Calculated properties

triclinic C12H8BrClN2O4 (P-1, No. 2) by r2SCAN+rVV10 => cell volume per atom 11 Å^3/atom
monoclinic C7H5FO2 (P21/c, No. 14) by r2SCAN+rVV10 => number of 2p electrons per fluorine atom in filled states 5.3, centroid of the occupied F 2p PDOS (E_VBM = 0) -5.61 eV
monoclinic PdSbSe4 (C2/m, No. 12) by r2SCAN+rVV10 => bulk modulus 40 GPa
Ba2Zr2O5 (Imma) by r²SCAN => solar absorptance of an opaque sample 82 %, T_lum (film thickness 10 nm) 82 %, hyperbolic bandwidth 0.00 eV, ⟨ε_2^inter⟩ (800–2500 nm) 4.4
monoclinic Hf2W4Al3C3 (C2/c, No. 15) by r²SCAN => theoretical E_gap 0.0 eV
triclinic Sr2FeCrO6 (P1, No. 1) by r2SCAN+U => theoretical E_gap 0.5 eV
hexagonal Pd6Sn2Sb (P-62m, No. 189) by r²SCAN => number of 5s electrons per antimony atom in filled states 1.6, Sb 5s-band center vs. E_F (occupied states) -10.47 eV, number of 5p electrons per antimony atom in filled states 3.3, Sb 5p-band center vs. E_F (occupied states) -4.72 eV
monoclinic Li3W(PO4)2 (C2/m, No. 12) by HSE => maximum absolute site-projected moment within W spheres 1.53 μ_B